Crystal, Symmetry, System, Theory, Result
Ca3Zr2O7(100), Cmc21, -, r²SCAN, VBM depth below vacuum 4.9 eV
Y4Al2O, I4/mmm, -, HSE06, calculated band-gap energy 0.0 eV
Pb2CrO5 (dilead chromate oxide), C2/m, -, r²SCAN, G-modulus 14 GPa; elastic modulus (E) 37 GPa
MnZr4(PO4)6, R-3, -, r²SCAN, average volume per atom 14 Å³/atom
Cs3ReO4(112), I-42m, -, r2SCAN+rVV10, specific surface energy 0.4 J m⁻²
Ag3SbO4, P4122, -, r²SCAN, density 7.58 g cm⁻³; ΔE vs. competing phases 6 meV atom⁻¹; atomization energy per atom 3.59 eV/atom
pyrochlore LHO, Fd-3m, -, r²SCAN, average volume per atom 14 Å³/atom
Ga5P3Te3, Cm, -, r²SCAN, G-modulus 37 GPa; elastic modulus (E) 91 GPa
FeCoSi, Pnma, (101) surface, r²SCAN, work function φ 4.6 eV
Sc5TeSe5, C2/m, -, "the bands' velocities (r2SCAN, with PBEsol's spin-orbit correction)", "r²SCAN intraband plasma frequency with spin-orbit coupling correction, if any 3.48 eV"
SnIrSe, P21/c, -, r²SCAN, bulk elastic modulus 131 GPa
SrNi2As2(105), I4/mmm, spin polarisation off, r²SCAN, specific surface energy 0.7 J m⁻²